First-principles data

Compound; Symmetry; Method; Result; measured
ferroelectric NaNO₂; -; RPA@r2SCAN; formation enthalpy -0.93 eV atom⁻¹; formation enthalpy = -358.65 kJ/mol (298 K)
WMo₂Ru₅; #42; DFT (r2SCAN); "cell parameter a 5.527 Å; b-axis lattice constant 8.808 Å; lattice constant c 9.412 Å; theoretical density 12.77 g/cm³; ⟨dNN⟩ 2.634 Å"; -